DFT-PBEsol predicts that As1 C2 Sc4 [Cmcm] has a modulus of rigidity (G) of 76 GPa and an E-modulus of 189 GPa. DFT (r2SCAN) predicts that Tc3 Ti2 [I4/mmm] has a modulus of rigidity (G) of 114 GPa and an E-modulus of 293 GPa.